Crystal  Space group  System  Theory  Result
cubic NiIr  Pm-3m  -  revTPSS  density of states within about 0.2 eV of the Fermi energy 1.152 states/eV per atom; ⟨v_F⟩ 4.083 10⁵ m/s
tetragonal Cr₇Mo  I4/mmm  P = 6 GPa  DFT (PBEsol)  density of states within about 0.2 eV of the Fermi energy 0.713 states/eV per atom; Voigt–Reuss–Hill shear modulus 134.0 GPa; Hill-averaged Young's modulus 350.4 GPa; elastic stiffness c11 465.9 GPa; elastic stiffness c12 256.8 GPa; elastic stiffness c13 183.1 GPa